DFT results

Calculations on the band of the antisymmetric C-H stretch of CH3 bonded to N (the higher in wavenumber of 2 such; 2 modes per cell) at the reacting site before the step O-Hf(C5H5)(NMe2)(OH)* + H2O → O-Hf(C5H5)(OH)2* + HNMe2 (earlier: HfCp(NMe2)3 binds at O-H and loses NMe2 as HNMe2, then H2O replaces the grafted group's NMe2 with OH, releasing HNMe2) on OH-terminated α-cristobalite SiO2(101) with 4.9 single Si-OH groups per nm² (lateral cell size 1.6 nm²) with DFT-PBEsol (remark: such values missed their lab check in r2SCAN+rVV10) yield a harmonic vibrational frequency (intensity-weighted average) of 3019 cm-1.